With GGA-PBEsol, we obtain for HfTiC in Pmn21, no. 31 a DOS within ~0.2 eV of EF of 0.646 states/eV per atom, a Voigt–Reuss–Hill shear modulus of 103.7 GPa, a Hill Young's modulus EH of 262.1 GPa, a free-carrier plasma energy averaged over all directions of 3.632 eV, a directionally averaged resistivity–mean free path product of 13.20 10⁻¹⁶ Ω m² and a Poisson's ratio from the Hill-averaged bulk and shear moduli of 0.264.
With SCAN+rVV10, we obtain for La2InSn in P4/mmm a DOS within ~0.2 eV of EF of 0.773 states/eV per atom and a Fermi-surface average of vF of 3.278 10⁵ m/s.